{"formula": "gas-phase pre-insertion complex of RhCl(PF3)2 and SiF2 leading to Rh(SiClF2)(PF3)2", "case": "spin singlet", "xc": "r²SCAN-D4//ωB97X-D3(BJ)", "remark": "not checked against measurements", "298 K enthalpy referenced to the isolated reactants [kJ mol⁻¹]": -170.4}
{"formula": "the reactant complex of the gas-phase oxidative addition MoCp(CO)(NO) + CH3CH2I → Mo(C2H5)CpI(CO)(NO)", "case": "singlet", "xc": "PW6B95-D3(BJ)//ωB97X-D3(BJ) (ωB97X-V for some structures)", "remark": "not checked against measurements", "298 K enthalpy referenced to the isolated reactants [kJ mol⁻¹]": -121.9}